CaAuNiGe2 [I-4m2, #119] was studied in DFT (PBEsol), where its volume per atom equals 18.1 A^3/atom.
ScInSb2Te6 [R3m, #160] was studied in r²SCAN+rVV10, where its volume per atom equals 31.8 A^3/atom.
Zn3CdO4 [Pmmm, #47] was studied in HSE06 hybrid DFT, where its volume per atom equals 10.6 A^3/atom.
Within DFT (PBEsol), Y2InGaN4 [Amm2, #38] is found to have a volume per atom of 15.5 A^3/atom.